Q: What does r2SCAN+U give for tenorite (CuO)?
A: The ΔH_f is -0.8 eV atom⁻¹.
Experiment gives it a formation enthalpy of -157.3 kJ/mol (monoclinic).

Q: What does r2SCAN meta-GGA give for HfNb2O5 (space group Immm)?
A: The net spin moment is 0.0 μB per atom.

Q: What does r2SCAN meta-GGA give for Mn4RhSiB2 (space group I4/mcm)?
A: The theoretical density is 6.90 g/cc, the energy above the convex hull of competing phases is 120 meV atom⁻¹, the atomisation energy per atom is 4.82 eV atom⁻¹ and the N(E_F) is 0.37 per eV per atom.

Q: What does a fit to the RPA's screening (on r2SCAN's bands) give for LaF3 (space group P63/mmc)?
A: The range-separation parameter μ is 1.48 Å⁻¹.